DFT results

- C$_{2}$H$_{7}$CuNO$_{6}$P$_{2}$ (P2$_{1}$/c): hybrid DFT (HSE06) max. abs. magnetic moment per Cu atom (within atomic spheres) 0.76 Bohr magnetons